Calculated properties

monoclinic Tl₃BiPu₂S₆ in C2/m, #12 | r2SCAN+rVV10 | magnetic moment per atom: 0.0 μB/atom
orthorhombic GdY₂SbO₇ in Cmcm, #63 | r2SCAN shifted to the HSE06 gap | static index of refraction (electronic only): 1.94 | clamped-ion dielectric permittivity ε(∞): 3.76 | n(589 nm): 1.97 | Δn(λ → ∞): 0.006 | Δn at 589 nm: 0.006 | νd: 44
tetragonal Ti₂CuH₂ in I4/mmm, #139 | r2SCAN | V/N: 10 Å³/atom
rhombohedral Y₂Fe₇ in R3̄m, #166 | r2SCAN + SOC | spin magnetization: 1.33 T
tetragonal SrMg₆Zn₂ in P4/mmm, #123 | r2SCAN | partial DOS of Sr 4d states at EF per eV and Sr atom: 0.86 | partial DOS of Zn 3d states at EF per eV and Zn atom: 0.006
NaGd3Ti2Sb2O14 in C2/m | r2SCAN | distance to the convex hull: 0.0 meV per atom | cohesive energy: 5.99 eV atom⁻¹ | theoretical density: 6.49 g/cm3 | ΔHf (incl. SOC): -2.922 eV atom⁻¹
monoclinic CsLuP₂O₇ in P2₁/c, #14 | r2SCAN | distance to the convex hull: 0.0 meV per atom | cohesive energy: 5.79 eV atom⁻¹ | theoretical density: 4.45 g/cm3
FrGaH4 in P42/nmc | r2SCAN | V/N: 21 Å³/atom